{"formula": "Al8 Sm1 Sr1", "sg": "P4/mmm", "xc": "r2SCAN", "formation energy [eV/atom]": -0.27}
{"formula": "monoclinic double perovskite Sr2HoTaO6", "xc": "HSE06", "remark": "4f levels left out", "theoretical lowest direct bandgap [eV]": 5.56}
{"formula": "Ni2PdBr6", "sg": "P-31m", "case": "double counting: following, kelvin: 600", "xc": "PBEsol+DMFT at 600 K, paramagnetic", "largest screened local moment along one axis from paramagnetic DMFT [μB]": 1.9, "maximum instantaneous local moment along a single axis (DMFT) [μB]": 1.90}
{"formula": "copper manganite (CuMn2O4)", "sg": "I4_1/amd", "experiment": "CuMn2O4 (Fd-3m): density 5.01 g/cm³", "xc": "r2SCAN+U", "mass per unit volume [g cm⁻³]": 5.34, "N(EF) [per eV per atom]": 0.309}
{"formula": "Ca2 F1 P1", "sg": "Pmmn", "xc": "r2SCAN", "formation energy [eV/atom]": -2.41}
{"formula": "MnCoPtSi", "sg": "F-43m", "xc": "r2SCAN", "mass per unit volume [g cm⁻³]": 10.75, "E_compound − E_competing phases [meV atom⁻¹]": 110, "cohesive energy per atom [eV/atom]": 5.09, "N(EF) [per eV per atom]": 0.15}
{"formula": "Co1 Ni2 Sb3 Sc3", "sg": "I-4m2", "xc": "r2SCAN", "excess of occupied over unoccupied states in the immediate vicinity of EF [%]": 34, "DOS on the side of EF with fewer states [per eV per atom]": 0.31}
{"formula": "Br1 N1 O2", "sg": "Cmc2_1", "xc": "r2SCAN+rVV10", "formation energy [eV/atom]": -0.09}
{"formula": "Er1 K1 Te2", "sg": "R-3m", "xc": "PBE", "formation energy [eV/atom]": -1.39}
{"formula": "Cl18 K2 Mn1 Nb6", "sg": "R-3", "xc": "r2SCAN+U", "formation energy [eV/atom]": -1.67}
{"formula": "Ge1 K2 O6 Te1", "sg": "R3", "xc": "r2SCAN+rVV10", "mass per unit volume [g cm⁻³]": 4.43, "E_compound − E_competing phases [meV atom⁻¹]": -12, "cohesive energy per atom [eV/atom]": 4.26}
{"formula": "Al3 Br15 La2", "sg": "R32", "xc": "a learned potential, on a structure that the potential relaxed and DFT didn't", "volume after relaxation with a machine-learning interatomic potential instead of DFT [A^3/atom]": 52.73, "MLIP formation energy (MLIP-relaxed structure, no DFT relaxation) [eV/atom]": -1.670, "MLP-predicted formation energy with respect to competing phases for a structure relaxed by the MLP only, without DFT [meV atom⁻¹]": 36}